Simulation summary

r2SCAN run on Ru2ZrBa3O9 (#194), Ag incorporated on the Ru sublattice (Ag_Ru), 1 in 4 finished: a = 5.827 Å, unit-cell edge length c = 14.63 Å, average nearest-neighbor distance at the 6-coordinate dopant site = 2.226 Å, volumetric strain based on volume per atom = 3.558 %
LAK run on ordered Ga0.5Al0.5Sb(100) (#31), 13.0 Å film (remark: doubtful: it includes the strain energy of another functional's geometry) finished: specific surface energy = 0.55 J/m²
HSE06 run on Ta2Ge (#140) finished: mean density of states in a window of roughly ±0.4 eV centred on EF = 0.441 states/eV per atom
LDA run on Sn3Mg4Ba2Sb (#115) (remark: doubtful) finished: mean density of states in a window of roughly ±0.4 eV centred on EF = 0.249 states/eV per atom
SCAN+rVV10 run on AlZnPdTi (#216) finished: mean density of states in a window of roughly ±0.4 eV centred on EF = 0.512 states/eV per atom
r2SCAN+rVV10 run on Sc4IrCoNi2 (R-3m), (11-20) surface, 4.4 Å film finished: specific surface energy = 1.75 J/m²
rev-vdW-DF2 run on SbPTe3 (#12) finished: E_f = 0.03 eV per atom
PBEsol run on AuVTi2 (#131), neutral vanadium-on-Ti antisite, 32-atom cell, from the pure elements finished: E_form = 0.40 eV